[phonons alone in PBEsol, at 300 K] TaNb [Pm-3m]: mean free path of electrons at 300 K = 3.2 nm
[phonons alone in PBEsol, at 300 K] tetragonal Zr2TiN3 [I4/mmm]: mean free path of electrons at 300 K = 3.5 nm
[phonons alone in PBEsol, at 300 K] TiAl3-type Pd3In: mean free path of electrons at 300 K = 25.1 nm
[phonons alone in PBEsol, at 300 K] YRhGa2 [Cmcm]: mean free path of electrons at 300 K = 2.8 nm
[phonons alone in PBEsol, at 300 K] cubic ScMgCd2 [Fm-3m]: mean free path of electrons at 300 K = 14.1 nm
[phonons alone in PBEsol, at 300 K] tetragonal ScCu2Si2 [I4/mmm]: mean free path of electrons at 300 K = 19.4 nm
[phonons alone in PBEsol, at 300 K] tetragonal CaCuSbF [P4/nmm]: mean free path of electrons at 300 K = 6.1 nm
[phonons alone in r2SCAN, at 300 K] cubic ScRuTe [F-43m]: mean free path of electrons at 300 K = 3.3 nm
[phonons alone in PBEsol, at 300 K] orthorhombic ThB2C [Pmma]: mean free path of electrons at 300 K = 14.8 nm
[phonons alone in PBEsol, at 300 K] rhombohedral Ti2PTe2 [R-3m]: mean free path of electrons at 300 K = 4.9 nm
[phonons alone in PBEsol, at 300 K] Pd3CdPb2 [P6/mmm]: mean free path of electrons at 300 K = 6.0 nm